Simulation summary

r²SCAN run on NaTiFeBiO₆ (No. 146) finished: D_calc = 6.286 g cm⁻³, ⟨dNN⟩ = 1.969 Å, a-axis lattice constant = 5.414 Å, c = 13.48 Å, average nearest-neighbor distance around Ti (CN = 6) = 1.977 Å
r²SCAN run on Mg3Ta2O8 (R-3m) finished: D_calc = 6.012 g cm⁻³, ⟨dNN⟩ = 1.910 Å, a-axis lattice constant = 6.087 Å, c = 14.53 Å, mean bond length between the Ta site and its 4 nearest neighbours = 1.860 Å